Simulation summary

Compound & Symmetry & Case & Theory & Remark & Result \\
\hline
SrAgAl6 & P4/mmm & - & PET-OMAD-S (machine-learned potential) & - & C$_{44}$ 34.89 GPa; Poisson's ratio (Hill) 0.292; polycrystalline longitudinal sound velocity 5.283 km s⁻¹; transverse elastic wave velocity in the polycrystal 2.862 km s⁻¹; Θ$_{D}$ (elastic) 347.6 K \\
Hf2ZnIn & P4/mmm & (110) surface, 4.3 Å film & PBEsol & - & workfunction 3.78 eV \\
BaPd$_{2}$Ge & P6$_{3}$/mmc & (11-20)-oriented surface, 8.8 Å thick & r2SCAN & - & average nearest-neighbor distance ⟨d$_{NN}$⟩ 2.701 Å; height difference between the highest and lowest nuclei in the film 7.117 Å; min. internuclear distance 2.506 Å \\
PdCu$_{2}$Au$_{2}$ & C2/m & - & r2SCAN & - & cell volume per atom 14.7 Å³/atom \\
NbMoS$_{3}$Se & Pm & two-dimensional crystal, 1 layer thick & TM & doubtful & workfunction 5.82 eV \\
Cu$_{3}$SbSe$_{4}$ & I-42m & Ag$_{\mathrm{Cu}}$ defect (site 1 of 2), sublattice concentration 1/12 & HSE06 & - & DOS near E$_{F}$ (about ±0.4 eV) 0.114 states/eV per atom \\
Cd$_{2}$Zn$_{3}$SSe$_{4}$ & C2 & Mg$_{\mathrm{Zn}}$ defect (next to 1 S and 3 Se), sublattice concentration 1/9 & r2SCAN50 & - & calculated max. energy gap near E$_{F}$ 4.694 eV; calculated highest occupied to lowest unoccupied eigenvalue gap 4.694 eV \\
Cd$_{6}$SSe$_{2}$Te$_{3}$ & P-4m2 & S$_{\mathrm{i}}^{0}$ defect, relative to the pure elements, supercell of 24 atoms & PBEsol & - & defect formation enthalpy ΔH$_{f}$ 0.98 eV \\
InAl$_{2}$As$_{2}$Sb & I-4m2 & (100)-oriented surface, 10.6 Å thick & r2SCAN & - & valence band maximum below the vacuum level 5.10 eV \\
ScTi$_{3}$ & Pmmn & (001)-oriented surface, 15.7 Å thick & LDA & - & calculated energy gap 0.00 eV \\
In$_{2}$Al$_{3}$As$_{4}$Sb & I-4m2 & Li$_{\mathrm{i}}^{0}$ defect, 30 atoms/cell & PBEsol & - & calculated max. energy gap near E$_{F}$ 0.653 eV; calculated highest occupied to lowest unoccupied eigenvalue gap 0.000 eV \\
Mo$_{2}$Ir$_{3}$Pt$_{3}$ & Pm & - & PBEsol & - & calculated energy gap 0.00 eV \\
FeAlF$_{6}$ & P-31c & V$_{\mathrm{Al}}^{0}$ defect, 48 atoms/cell & r2SCAN+rVV10 & - & total spin moment m$_{s}$ of the cell 27 μB; highest spin moment of any atom 3.670 μB \\
θ-TaN & - & Ir$_{\mathrm{Ta}}$ defect, sublattice concentration 1/18 & HISS & - & DOS near E$_{F}$ (about ±0.4 eV) 0.038 states/eV per atom \\
Ti$_{10}$PdSb$_{5}$ & C2 & Pd$_{\mathrm{Ti}}^{0}$ defect (6-fold site), relative to the pure elements, supercell of 32 atoms & PBEsol & - & defect formation enthalpy ΔH$_{f}$ 0.54 eV \\
beryllium silver tin sulfide BeAg2SnS4 & #82 & (100)-oriented surface, film thickness 14.1 Å & HISS & - & calculated energy gap 2.92 eV \\